First-principles data

When Ge2 S1 Y3 [No. 71] is calculated with r²SCAN, the ⟨q_Bader⟩(Y) is 1.73 e, the ⟨q_Bader⟩(Ge) is -1.83 e and the ⟨q_Bader⟩(S) is -1.54 e.